With r²SCAN, we obtain for La21Mn8C12Bi7 [Fm-3m, #225] (remark: metallic, and in good metals electrons carry most of the heat) a bulk-to-shear modulus ratio of 1.40, a longitudinal wave velocity of 3.91 km s⁻¹, a v_t of 2.36 km s⁻¹, an average sound velocity of 2.61 km s⁻¹, a Debye characteristic temperature of 268 K and a minimum lattice thermal conductivity κ_min of 0.57 W/m-K.
Calculations on intermetallic LaAg5Al2 [Immm, #71] with r²SCAN (remark: metallic, and in good metals electrons carry most of the heat) yield a bulk-to-shear modulus ratio of 3.48, a longitudinal wave velocity of 3.88 km s⁻¹, a v_t of 1.77 km s⁻¹, an average sound velocity of 1.99 km s⁻¹, a Debye characteristic temperature of 218 K and a minimum lattice thermal conductivity κ_min of 0.56 W/m-K.
Calculations on CaLaPt2In4 [Amm2] with r²SCAN (remark: metallic, and in good metals electrons carry most of the heat) yield a bulk-to-shear modulus ratio of 2.51, a longitudinal wave velocity of 3.67 km s⁻¹, a v_t of 1.87 km s⁻¹, an average sound velocity of 2.10 km s⁻¹, a Debye characteristic temperature of 219 K and a minimum lattice thermal conductivity κ_min of 0.51 W/m-K.
Calculations on manganese hafnium fluoride (Mn2HfF8) [C2/m, #12] with r2SCAN+U yield a bulk-to-shear modulus ratio of 2.27, a longitudinal wave velocity of 3.84 km s⁻¹, a v_t of 2.02 km s⁻¹, an average sound velocity of 2.26 km s⁻¹, a Debye characteristic temperature of 286 K and a minimum lattice thermal conductivity κ_min of 0.79 W/m-K.
With r²SCAN, we obtain for BaSrGa4O8 [P-31m] a bulk-to-shear modulus ratio of 2.46, a longitudinal wave velocity of 5.51 km s⁻¹, a v_t of 2.83 km s⁻¹, an average sound velocity of 3.17 km s⁻¹, a Debye characteristic temperature of 386 K and a minimum lattice thermal conductivity κ_min of 1.0 W/m-K.
Calculations on C3H6O2 [P2_1/c, #14] with r2SCAN+rVV10 yield a bulk-to-shear modulus ratio of 2.39, a longitudinal wave velocity of 3.64 km s⁻¹, a v_t of 1.89 km s⁻¹, an average sound velocity of 2.11 km s⁻¹, a Debye characteristic temperature of 312 K and a minimum lattice thermal conductivity κ_min of 1.0 W/m-K.
With r²SCAN, we obtain for BaGa2Si2 [Cmcm] (remark: metallic, and in good metals electrons carry most of the heat) a bulk-to-shear modulus ratio of 1.52, a longitudinal wave velocity of 4.79 km s⁻¹, a v_t of 2.83 km s⁻¹, an average sound velocity of 3.14 km s⁻¹, a Debye characteristic temperature of 329 K and a minimum lattice thermal conductivity κ_min of 0.72 W/m-K.
Calculations on intermetallic CaScZn4 [Pmmm, #47] with r²SCAN (remark: metallic, and in good metals electrons carry most of the heat) yield a bulk-to-shear modulus ratio of 1.57, a longitudinal wave velocity of 4.79 km s⁻¹, a v_t of 2.81 km s⁻¹, an average sound velocity of 3.12 km s⁻¹, a Debye characteristic temperature of 349 K and a minimum lattice thermal conductivity κ_min of 0.82 W/m-K.
Calculations on copper palladium oxide (CuPd2O5) [C2/c, #15] with r²SCAN yield a bulk-to-shear modulus ratio of 2.65, a longitudinal wave velocity of 6.39 km s⁻¹, a v_t of 3.20 km s⁻¹, an average sound velocity of 3.59 km s⁻¹, a Debye characteristic temperature of 486 K and a minimum lattice thermal conductivity κ_min of 1.5 W/m-K.
Calculations on intermetallic TiAuGa [P6_3/mmc, #194] with r²SCAN (remark: metallic, and in good metals electrons carry most of the heat) yield a bulk-to-shear modulus ratio of 2.41, a longitudinal wave velocity of 4.42 km s⁻¹, a v_t of 2.28 km s⁻¹, an average sound velocity of 2.56 km s⁻¹, a Debye characteristic temperature of 300 K and a minimum lattice thermal conductivity κ_min of 0.77 W/m-K.
With r²SCAN, we obtain for Y8GeSe3S3 [R-3m, #166] (remark: metallic, and in good metals electrons carry most of the heat) a bulk-to-shear modulus ratio of 1.64, a longitudinal wave velocity of 5.25 km s⁻¹, a v_t of 3.05 km s⁻¹, an average sound velocity of 3.38 km s⁻¹, a Debye characteristic temperature of 348 K and a minimum lattice thermal conductivity κ_min of 0.76 W/m-K.
Calculations on intermetallic Ti5GaAl2 [I4/mmm, #139] with r²SCAN (remark: metallic, and in good metals electrons carry most of the heat) yield a bulk-to-shear modulus ratio of 1.84, a longitudinal wave velocity of 6.67 km s⁻¹, a v_t of 3.75 km s⁻¹, an average sound velocity of 4.17 km s⁻¹, a Debye characteristic temperature of 492 K and a minimum lattice thermal conductivity κ_min of 1.2 W/m-K.
With r²SCAN, we obtain for tantalum chromium phosphide (TaCrP4) [Cm, #8] (remark: metallic, and in good metals electrons carry most of the heat) a bulk-to-shear modulus ratio of 1.27, a longitudinal wave velocity of 6.38 km s⁻¹, a v_t of 3.95 km s⁻¹, an average sound velocity of 4.36 km s⁻¹, a Debye characteristic temperature of 530 K and a minimum lattice thermal conductivity κ_min of 1.3 W/m-K.
Calculations on green phase BaY2CuO5 with r²SCAN yield a bulk-to-shear modulus ratio of 1.87, a longitudinal wave velocity of 6.05 km s⁻¹, a v_t of 3.38 km s⁻¹, an average sound velocity of 3.77 km s⁻¹, a Debye characteristic temperature of 469 K and a minimum lattice thermal conductivity κ_min of 1.2 W/m-K.
With r²SCAN, we obtain for samarium gold oxide (Sm3AuO6) [P-1, #2] a bulk-to-shear modulus ratio of 2.38, a longitudinal wave velocity of 5.09 km s⁻¹, a v_t of 2.64 km s⁻¹, an average sound velocity of 2.96 km s⁻¹, a Debye characteristic temperature of 362 K and a minimum lattice thermal conductivity κ_min of 0.97 W/m-K.
Calculations on magnesium zinc iron oxide (Mg14ZnFeO16) [Pmmm, #47] with r2SCAN+U yield a bulk-to-shear modulus ratio of 1.38, a longitudinal wave velocity of 9.16 km s⁻¹, a v_t of 5.56 km s⁻¹, an average sound velocity of 6.14 km s⁻¹, a Debye characteristic temperature of 867 K and a minimum lattice thermal conductivity κ_min of 2.5 W/m-K.
With r2SCAN+rVV10, we obtain for NpS2Cl2 [C2/m] a bulk-to-shear modulus ratio of 1.89, a longitudinal wave velocity of 2.66 km s⁻¹, a v_t of 1.48 km s⁻¹, an average sound velocity of 1.65 km s⁻¹, a Debye characteristic temperature of 165 K and a minimum lattice thermal conductivity κ_min of 0.35 W/m-K.
Calculations on intermetallic Rh6ZnGa5 [Cmmm, #65] with r²SCAN (remark: metallic, and in good metals electrons carry most of the heat) yield a bulk-to-shear modulus ratio of 2.28, a longitudinal wave velocity of 5.63 km s⁻¹, a v_t of 2.96 km s⁻¹, an average sound velocity of 3.31 km s⁻¹, a Debye characteristic temperature of 414 K and a minimum lattice thermal conductivity κ_min of 1.1 W/m-K.
Calculations on Ag2AlGeTe4 [Pmn2_1, #31] with r2SCAN+rVV10 (remark: metallic, and in good metals electrons carry most of the heat) yield a bulk-to-shear modulus ratio of 3.63, a longitudinal wave velocity of 3.30 km s⁻¹, a v_t of 1.48 km s⁻¹, an average sound velocity of 1.67 km s⁻¹, a Debye characteristic temperature of 158 K and a minimum lattice thermal conductivity κ_min of 0.35 W/m-K.
With r²SCAN, we obtain for Ti4Te5S [C2/m] (remark: metallic, and in good metals electrons carry most of the heat) a bulk-to-shear modulus ratio of 1.42, a longitudinal wave velocity of 4.09 km s⁻¹, a v_t of 2.47 km s⁻¹, an average sound velocity of 2.73 km s⁻¹, a Debye characteristic temperature of 283 K and a minimum lattice thermal conductivity κ_min of 0.61 W/m-K.
Calculations on SrIn2GeSi [P3m1] with r²SCAN (remark: metallic, and in good metals electrons carry most of the heat) yield a bulk-to-shear modulus ratio of 1.66, a longitudinal wave velocity of 4.13 km s⁻¹, a v_t of 2.39 km s⁻¹, an average sound velocity of 2.65 km s⁻¹, a Debye characteristic temperature of 265 K and a minimum lattice thermal conductivity κ_min of 0.56 W/m-K.
With r2SCAN+U, we obtain for BaCoP2O7 [P-1] a bulk-to-shear modulus ratio of 1.88, a longitudinal wave velocity of 4.95 km s⁻¹, a v_t of 2.76 km s⁻¹, an average sound velocity of 3.08 km s⁻¹, a Debye characteristic temperature of 388 K and a minimum lattice thermal conductivity κ_min of 1.0 W/m-K.
With r2SCAN+rVV10, we obtain for yttrium bismuth phosphide (Y2BiP) [R-3m, #166] (remark: metallic, and in good metals electrons carry most of the heat) a bulk-to-shear modulus ratio of 1.63, a longitudinal wave velocity of 4.56 km s⁻¹, a v_t of 2.65 km s⁻¹, an average sound velocity of 2.94 km s⁻¹, a Debye characteristic temperature of 294 K and a minimum lattice thermal conductivity κ_min of 0.62 W/m-K.
Calculations on ScZrSeS [R3m, #160] with r²SCAN (remark: metallic, and in good metals electrons carry most of the heat) yield a bulk-to-shear modulus ratio of 2.00, a longitudinal wave velocity of 5.93 km s⁻¹, a v_t of 3.25 km s⁻¹, an average sound velocity of 3.62 km s⁻¹, a Debye characteristic temperature of 404 K and a minimum lattice thermal conductivity κ_min of 0.97 W/m-K.
With r²SCAN, we obtain for intermetallic ZrV2Al4 [I4/mmm, #139] (remark: metallic, and in good metals electrons carry most of the heat) a bulk-to-shear modulus ratio of 1.23, a longitudinal wave velocity of 7.54 km s⁻¹, a v_t of 4.71 km s⁻¹, an average sound velocity of 5.19 km s⁻¹, a Debye characteristic temperature of 613 K and a minimum lattice thermal conductivity κ_min of 1.5 W/m-K.
With r²SCAN, we obtain for lanthanum platinum zinc germanide (LaPtZnGe2) [P4/nmm, #129] (remark: metallic, and in good metals electrons carry most of the heat) a bulk-to-shear modulus ratio of 2.26, a longitudinal wave velocity of 4.21 km s⁻¹, a v_t of 2.22 km s⁻¹, an average sound velocity of 2.48 km s⁻¹, a Debye characteristic temperature of 273 K and a minimum lattice thermal conductivity κ_min of 0.66 W/m-K.
With r2SCAN+rVV10, we obtain for NiRhTe4 [P2/m] (remark: metallic, and in good metals electrons carry most of the heat) a bulk-to-shear modulus ratio of 2.07, a longitudinal wave velocity of 3.42 km s⁻¹, a v_t of 1.85 km s⁻¹, an average sound velocity of 2.07 km s⁻¹, a Debye characteristic temperature of 215 K and a minimum lattice thermal conductivity κ_min of 0.48 W/m-K.
Calculations on niobium antimonide (NbSb2) [C2/m, #12] with r²SCAN (remark: metallic, and in good metals electrons carry most of the heat) yield a bulk-to-shear modulus ratio of 1.38, a longitudinal wave velocity of 4.98 km s⁻¹, a v_t of 3.02 km s⁻¹, an average sound velocity of 3.34 km s⁻¹, a Debye characteristic temperature of 350 K and a minimum lattice thermal conductivity κ_min of 0.76 W/m-K.
With r²SCAN, we obtain for intermetallic V2Ga2Al7 [C2/m, #12] (remark: metallic, and in good metals electrons carry most of the heat) a bulk-to-shear modulus ratio of 1.74, a longitudinal wave velocity of 6.62 km s⁻¹, a v_t of 3.78 km s⁻¹, an average sound velocity of 4.20 km s⁻¹, a Debye characteristic temperature of 501 K and a minimum lattice thermal conductivity κ_min of 1.3 W/m-K.
With r²SCAN, we obtain for intermetallic NbNi4Al3 [R-3m, #166] (remark: metallic, and in good metals electrons carry most of the heat) a bulk-to-shear modulus ratio of 2.80, a longitudinal wave velocity of 6.33 km s⁻¹, a v_t of 3.11 km s⁻¹, an average sound velocity of 3.49 km s⁻¹, a Debye characteristic temperature of 448 K and a minimum lattice thermal conductivity κ_min of 1.3 W/m-K.
With r2SCAN+U, we obtain for copper nickel oxide (Cu2NiO3) [Pmmn, #59] a bulk-to-shear modulus ratio of 2.08, a longitudinal wave velocity of 5.62 km s⁻¹, a v_t of 3.04 km s⁻¹, an average sound velocity of 3.40 km s⁻¹, a Debye characteristic temperature of 472 K and a minimum lattice thermal conductivity κ_min of 1.4 W/m-K.
With r2SCAN+U, we obtain for Ni5O4(AsO4)2 [C2, #5] a bulk-to-shear modulus ratio of 1.85, a longitudinal wave velocity of 6.10 km s⁻¹, a v_t of 3.42 km s⁻¹, an average sound velocity of 3.81 km s⁻¹, a Debye characteristic temperature of 515 K and a minimum lattice thermal conductivity κ_min of 1.5 W/m-K.